Calculated properties

P on Si's site next to P on Si's site in alpha-quartz SiO2 (P3221) (net spin 0 μB at charge +2 and 1 μB at charge +1) was studied in HISS (remark: one charge is never the lowest (negative U); the pair isn't bound at some charges; one vibration describes it poorly; from an extrapolated curve; such values missed their lab check), where its Huang–Rhys factor on the q = +1 potential energy surface, starting from the q = +2 structure equals 110.
Within HSE06, interstitial nickel (Ni_{i}) in corundum (Al2O3) (N↑ − N↓ equivalent to 1 μB at q = -1 and 0 μB at q = -2) (remark: one charge is never the lowest (negative U); one vibration describes it poorly; such values missed their lab check) is found to have a Huang–Rhys factor on the q = -1 potential energy surface, starting from the q = -2 structure of 50, an effective mode energy in charge state -1, one-dimensional -1/-2 configuration coordinate of 31 meV, an effective mode energy in charge state -2, one-dimensional -1/-2 configuration coordinate of 54 meV and a full width at half maximum of the emission band at 0 K for hole capture at charge -2 of 0.61 eV.